Simulation summary

formula & case & theory & remark & Bader charge of Si (ground state) [e] & Bader charge of Si (with the core hole, counting its charge) [e] \\
\hline
Si(100)-2×1 surface saturated with H–Si–Si–OH dimers, all oriented the same way within a row & surface Si atom (bonded to O and 3 Si; 1.5 Å below the surface's top heavy atom; one of 4 alike) & r²SCAN on r²SCAN+rVV10 geometries & - & 0.89 & -0.27 \\
(101) surface of α-cristobalite SiO$_2$ bearing 2.4 trimethylsiloxy and 2.4 OH groups per square nanometer & surface Si atom (bonded to O and 2 C, and to O of the adsorbate; 1.3 Å below the adsorbate-free surface's top heavy atom) beside reacted H2O2 (split into CH4O (with CH3 from the slab, with no bond to the surface) and OH (on Si)), at a coverage of 0.61/nm² & r²SCAN on r²SCAN+rVV10 geometries & one of several forms of this termination; other products may be lower & 3.01 & 2.59 \\